Simulation summary

When rhombohedral InLuC3N6 [#146] is calculated with r2SCAN meta-GGA, the ΔH_f is -0.45 eV atom⁻¹.

When PbZn3Se2Te2 [Cm] is calculated with PET-OMat-S (machine-learned potential), the ΔH_f is -0.34 eV atom⁻¹.